First-principles data

compound, case, method, remark, "Huang Rhys factor (charge +2, from the geometry of charge +1)", "effective phonon energy (charge +2, along the +2/+1 configuration coordinate) [meV]", "effective phonon energy (charge +1, along the +2/+1 configuration coordinate) [meV]"
β-gallium oxide, "pair made of an aluminum-for-gallium substitution and a missing oxygen atom (Al(Ga)–v(O)), with the O site 3-coordinated by Ga (⟨d⟩ = 1.91 Å) and the Ga site 6-coordinated by O (⟨d⟩ = 2.00 Å), net spin moment 0 μ_B at q = +2, 1 μ_B at q = +1, q = +2 metastable", r²SCAN, one charge is never the lowest (negative U); the pair isn't bound at some charges; one vibration describes it poorly; such values missed their lab check, 89, 17, 22